DFT results

HSE06 gives Sc4Li2Al3Ga (No. 38) a density of states within about 0.4 eV of the Fermi level of 0.561 states/eV per atom and an energy of mixing from Sc2LiGa2 and Sc2LiAl2 in the P4/mbm structure of 0.763 meV/atom.
r2SCAN gives a H_i (q = 0) center in Ru2CuO6 (No. 136) (calculated in a cell of 36 atoms) a density of states within about 0.4 eV of the Fermi level of 0.565 states/eV per atom.
r2SCAN+rVV10+SOC predicts that Sr2MgPd4Si3 (P-4m2) has a density of states within about 0.4 eV of the Fermi level of 0.490 states/eV per atom.
GAM gives Sc2PdGa3 (P63/mmc) a density of states within about 0.4 eV of the Fermi level of 0.776 states/eV per atom.
OFR2 gives calcium diantimonide (CaSb2) (No. 70) (remark: doubtful) a density of states within about 0.4 eV of the Fermi level of 0.304 states/eV per atom.
WC predicts that a neutral Sc-on-Zr antisite (next to 5 Mg, 1 Sc and 6 Zr) in Mg3ScZr2 (C2/m) (36-atom cell) has a density of states within about 0.4 eV of the Fermi level of 0.949 states/eV per atom.
AM05 predicts that Zr3IrN (Cmcm) has a density of states within about 0.4 eV of the Fermi level of 0.623 states/eV per atom.
r2SCAN gives RhAlIn2 (Pnma) a density of states within about 0.4 eV of the Fermi level of 0.350 states/eV per atom.
PBEsol gives Y3PdPtCd4 (No. 8) a density of states within about 0.4 eV of the Fermi level of 0.466 states/eV per atom and an energy of mixing from Y3Pd2Cd4 and Y3Pt2Cd4 in the C2/m structure of -0.533 meV/atom.
r2SCAN gives an Au_Mg (q = 0) center in MgAu2Bi (No. 123) (calculated in a cell of 32 atoms) a density of states within about 0.4 eV of the Fermi level of 0.334 states/eV per atom.
r2SCAN gives a Zn_Ge center (9-fold site) in LaNi6Ge4 (No. 187) (substituted fraction x = 1/12) a density of states within about 0.4 eV of the Fermi level of 0.566 states/eV per atom.
PBEsol predicts that an Ir_Rh center (next to 1 Mn, 5 Rh and 8 Ti) in Ti4MnRh3 (No. 123) (substituted fraction x = 1/12) (remark: doubtful: the cells may differ in a second way, such as a distortion that only some of them made, so their differences needn't come from the stated change) has a density of states within about 0.4 eV of the Fermi level of 0.792 states/eV per atom.
r2SCAN gives Pt substituting for Ni (6-fold site) in Ni2AuSe3 (P-3m1) (1 in 12) a density of states within about 0.4 eV of the Fermi level of 0.321 states/eV per atom.
r2SCAN gives Ti4Ru5Ga (No. 123) a density of states within about 0.4 eV of the Fermi level of 0.274 states/eV per atom.
optB88-vdW gives a neutral Cu-on-In antisite in CuIn (P63/mmc) (24-atom cell) a density of states within about 0.4 eV of the Fermi level of 0.348 states/eV per atom.
r2SCAN predicts that Ti2In (No. 139) has a density of states within about 0.4 eV of the Fermi level of 0.844 states/eV per atom, an elastic constant C11 of 110.0 GPa, an elastic constant C12 of 143.4 GPa, an elastic constant C13 of 95.60 GPa, an elastic constant C33 of 141.9 GPa and an elastic constant C44 of 112.0 GPa.
r2SCAN gives a Vac_Hf (q = 0) center in Hf2Fe3Sn (No. 194) (calculated in a cell of 36 atoms) a density of states within about 0.4 eV of the Fermi level of 0.609 states/eV per atom, a spin polarisation near the Fermi level of -17.75 % and a largest spin moment on one atom of 2.417 μB.
LDA gives MgPt8 (No. 139) a density of states within about 0.4 eV of the Fermi level of 1.034 states/eV per atom.
HISS gives an Ir_Co center (site 3 of 3) in Fe6Co5Pd (No. 164) (substituted fraction x = 1/15) (remark: doubtful: the cells may be in different spin or electronic states, so their differences needn't come from the stated change) a density of states within about 0.4 eV of the Fermi level of 0.176 states/eV per atom, a spin polarisation near the Fermi level of 22.86 %, a net spin moment of the cell of 86.94 μB and a largest spin moment on one atom of 3.497 μB.
PBEsol predicts that Pt6Ni5Al (No. 12) has a density of states within about 0.4 eV of the Fermi level of 1.319 states/eV per atom, a spin polarisation near the Fermi level of -31.38 % and a largest spin moment on one atom of 0.623 μB.
HISS predicts that ZrNb4VN6 (No. 146) has a density of states within about 0.4 eV of the Fermi level of 0.232 states/eV per atom.
LDA predicts that a Vac_F (q = 0) center (next to 1 Hg and 2 Li) in Li2HgHF6 (No. 12) (calculated in a cell of 30 atoms) has a density of states within about 0.4 eV of the Fermi level of 0.191 states/eV per atom.
PBEsol predicts that a Ba_Ti center (site 2 of 2) in D024 TiPd3 (substituted fraction x = 1/12) (remark: doubtful: the average over energy may be far from the value at the Fermi level itself, and can even change the other way) has a density of states within about 0.4 eV of the Fermi level of 0.288 states/eV per atom.
PBEsol gives S substituting for N (next to 6 W) in W2MoN3 (P-6m2) (1 in 12) a density of states within about 0.4 eV of the Fermi level of 0.528 states/eV per atom.
r2SCAN+SOC gives a P_C center (site 2 of 3) in Hf4Zr3C3N4 (No. 8) (substituted fraction x = 1/9) a density of states within about 0.4 eV of the Fermi level of 0.247 states/eV per atom.
MS-B86bl predicts that a Vac_Au (q = 0) center (next to 12 Au) in CaAu7 (No. 225) (calculated in a cell of 32 atoms) has a density of states within about 0.4 eV of the Fermi level of 0.342 states/eV per atom.
HSE06 gives WC-type tantalum mononitride a density of states within about 0.4 eV of the Fermi level of 0.025 states/eV per atom, a shear modulus (Hill average) of 276.5 GPa, a Young's modulus (Hill average) of 665.2 GPa, an elastic constant C11 of 720.0 GPa, an elastic constant C12 of 215.0 GPa and an elastic constant C13 of 146.3 GPa. Measurements on TaN (hexagonal) find a Young's modulus of 590 GPa.
PBEsol+SOC gives URuSn (No. 189) a density of states within about 0.4 eV of the Fermi level of 1.692 states/eV per atom, a largest spin moment on one atom of 1.184 μB and a largest orbital moment on one atom, in size of 1.692 μB.
HSE06 predicts that A15 V3Al has a density of states within about 0.4 eV of the Fermi level of 0.715 states/eV per atom, a spin polarisation near the Fermi level of -46.42 % and a largest spin moment on one atom of 0.566 μB.
PBEsol gives a neutral S vacancy (6-fold site) in La6YS8 (I4/mmm) (30-atom cell) a density of states within about 0.4 eV of the Fermi level of 0.477 states/eV per atom.
PBEsol gives a Vac_Mo (q = 0) center (next to 3 Se and 3 Te) in TaMoSe2Te2 (No. 156) (calculated in a cell of 36 atoms) a density of states within about 0.4 eV of the Fermi level of 0.682 states/eV per atom.
PBEsol gives an In_Au center (site 4 of 4) in Mn2Au9Ag (No. 123) (substituted fraction x = 1/18) (remark: not the ground state) a density of states within about 0.4 eV of the Fermi level of 0.461 states/eV per atom, a spin polarisation near the Fermi level of -38.53 %, a net spin moment of the cell of 17.35 μB and a largest spin moment on one atom of 4.179 μB.